Ru(0001) with a quarter monolayer of atomic oxygen adsorbed at hcp hollows in a (2×2) arrangement, surface Ru atom (bonded to 9 Ru, and to C of the adsorbate; 1.2 Å below the adsorbate-free surface's top heavy atom) beside the adsorbed product of the step Pt(MeCp)Me3 → Pt(MeCp)Me2* + Me*, adsorption density 0.99 nm⁻² / r²SCAN on r²SCAN+rVV10 geometries (remark: the product may have lower forms) / Bader effective charge of ruthenium in the ground state: 0.14 e / Bader atomic charge q(Ru) in the core-hole final state, hole charge counted: -0.20 e
pristine RuAl(110), surface Ru atom (bonded to 6 Al and 4 Ru, and to Cl of the adsorbate; 0.1 Å above the adsorbate-free surface's top heavy atom; one of 2 alike) beside reacted AlCl3 (split into AlCl2 (on Ru) and Cl (on Al and Ru)), adsorption density 1.00 nm⁻² / r²SCAN on r²SCAN+rVV10 geometries (remark: other products may be lower) / Bader effective charge of ruthenium in the ground state: -1.53 e / Bader atomic charge q(Ru) in the core-hole final state, hole charge counted: -1.40 e